MgCdTe2 in #47 (at the lattice parameters of CdMnTe2) was studied in PBEsol (remark: doubtful), where its DOS near EF (about ±0.4 eV) equals 0.214 states/eV per atom.